Calculated properties

According to r²SCAN+rVV10, C6H14N8O2 in #15 has a nearest-neighbour H–O distance of 0.98 Å, a nearest-neighbour H–N distance of 1.06 Å, a nearest-neighbour C–H distance of 1.09 Å, a shortest N–N distance of 1.29 Å and a nearest-neighbour C–N distance of 1.32 Å.
At the r2SCAN level, LaScCu2Ge2 in P-3m1 shows a nearest-neighbour Cu–Ge distance of 2.46 Å, a nearest-neighbour Sc–Cu distance of 2.78 Å and a nearest-neighbour La–Ge distance of 3.19 Å.
At the r²SCAN+rVV10 level, CsYInTe3 in P21/m shows a nearest-neighbour In–Te distance of 2.86 Å, a nearest-neighbour Y–Te distance of 3.03 Å and a nearest-neighbour Cs–Te distance of 3.71 Å.
At the r2SCAN level, SrRh2Sb2 in #12 shows a nearest-neighbour Rh–Sb distance of 2.59 Å and a nearest-neighbour Sr–Rh distance of 3.35 Å.
According to r2SCAN, TaPdAl2 in #123 has a nearest-neighbour Pd–Al distance of 2.63 Å and a nearest-neighbour Ta–Al distance of 2.87 Å.
At the r2SCAN level, Na4FeU3N8 in #12 shows a nearest-neighbour U–N distance of 2.07 Å, a nearest-neighbour Fe–N distance of 2.10 Å and a nearest-neighbour Na–N distance of 2.51 Å.
At the r²SCAN+rVV10 level, Cs3In2Cl6 in #139 shows a nearest-neighbour In–Cl distance of 2.69 Å and a nearest-neighbour Cs–Cl distance of 3.38 Å.
At the r²SCAN+rVV10 level, Te2O3F2 in #2 shows a nearest-neighbour Te–O distance of 1.89 Å and a nearest-neighbour Te–F distance of 1.94 Å.
According to r2SCAN, SmFe2Ge2 in #139 has a nearest-neighbour Fe–Ge distance of 2.46 Å and a nearest-neighbour Sm–Ge distance of 3.08 Å.
At the r2SCAN level, Ba2Cu5Si4 in #12 shows a nearest-neighbour Cu–Si distance of 2.32 Å and a nearest-neighbour Ba–Si distance of 3.16 Å.
At the r2SCAN level, Nb4AuAlC2 in #187 shows a nearest-neighbour Nb–C distance of 2.17 Å, a nearest-neighbour Nb–Al distance of 2.88 Å and a nearest-neighbour Nb–Au distance of 2.89 Å.
According to r2SCAN, Zn2In3Ga4 in #12 has a nearest-neighbour Zn–Ga distance of 2.58 Å, a nearest-neighbour Zn–In distance of 2.83 Å and a nearest-neighbour In–Ga distance of 2.90 Å.
According to r2SCAN, WCrP2 in #26 has a nearest-neighbour Cr–P distance of 2.33 Å and a nearest-neighbour W–P distance of 2.43 Å.
According to r²SCAN+rVV10, Pb2(Se2)(SeH)2 in P1 has a nearest-neighbour H–Se distance of 1.47 Å, a shortest Se–Se distance of 2.38 Å and a nearest-neighbour Pb–Se distance of 2.87 Å.
At the r²SCAN+U level, Sc2AlCrO6 in #146 shows a nearest-neighbour Al–O distance of 1.88 Å, a nearest-neighbour Cr–O distance of 1.97 Å and a nearest-neighbour Sc–O distance of 2.05 Å.
At the r2SCAN level, Ni5Pt in C2/m shows a shortest Ni–Ni distance of 2.50 Å and a nearest-neighbour Ni–Pt distance of 2.53 Å.
At the r2SCAN level, CaNi2Ga5 in #71 shows a nearest-neighbour Ni–Ga distance of 2.27 Å and a nearest-neighbour Ca–Ni distance of 3.22 Å.
According to r²SCAN+U, Cs2BaNpF8 in #119 has a nearest-neighbour Np–F distance of 2.30 Å, a nearest-neighbour Ba–F distance of 2.73 Å and a nearest-neighbour Cs–F distance of 2.90 Å.
At the r²SCAN+U+rVV10 level, alpha-chromium tetrafluoride shows a nearest-neighbour Cr–F distance of 1.70 Å.
At the r2SCAN level, magnesia in #166 shows a nearest-neighbour Mg–O distance of 2.10 Å.
According to r2SCAN, NiIr2Pd in #166 has a nearest-neighbour Ni–Ir distance of 2.55 Å and a shortest Pd–Pd distance of 2.70 Å.
At the r2SCAN level, La2PdAu3Si4 in #115 shows a nearest-neighbour Au–Si distance of 2.52 Å, a nearest-neighbour Pd–Si distance of 2.54 Å and a nearest-neighbour La–Si distance of 3.34 Å.
According to r²SCAN+rVV10, Hg3SiS2F6 in #164 has a nearest-neighbour Si–F distance of 1.70 Å and a nearest-neighbour Hg–S distance of 2.36 Å.
According to r²SCAN+rVV10, Rb3AuSe2 in #167 has a nearest-neighbour Au–Se distance of 2.43 Å and a nearest-neighbour Rb–Se distance of 3.43 Å.
At the r2SCAN level, Mn6AlGe in P4/mmm shows a nearest-neighbour Mn–Al distance of 2.67 Å, a shortest Mn–Mn distance of 2.67 Å and a nearest-neighbour Mn–Ge distance of 2.68 Å.
At the r2SCAN level, Y5Al3 in #140 shows a shortest Al–Al distance of 2.91 Å, a shortest Y–Y distance of 2.91 Å and a nearest-neighbour Y–Al distance of 3.09 Å.
According to r2SCAN, KGdGe2O6 in #15 has a nearest-neighbour Ge–O distance of 1.72 Å, a nearest-neighbour Gd–O distance of 2.21 Å and a nearest-neighbour K–O distance of 2.76 Å.
According to r2SCAN, V5Mn4Ir in #123 has a nearest-neighbour V–Mn distance of 2.57 Å and a nearest-neighbour V–Ir distance of 2.65 Å.
At the r2SCAN level, U3Ga5 in #63 shows a shortest Ga–Ga distance of 2.65 Å and a nearest-neighbour U–Ga distance of 2.98 Å.
According to r2SCAN, MnNiGe in #129 has a nearest-neighbour Ni–Ge distance of 2.40 Å and a nearest-neighbour Mn–Ge distance of 2.51 Å.
According to r2SCAN, cesium superoxide in #12 has a shortest O–O distance of 1.33 Å and a nearest-neighbour Cs–O distance of 3.02 Å.
At the r²SCAN+U level, Ca4Fe3CrO10 in #14 shows a nearest-neighbour Fe–O distance of 1.85 Å, a nearest-neighbour Cr–O distance of 1.96 Å and a nearest-neighbour Ca–O distance of 2.31 Å.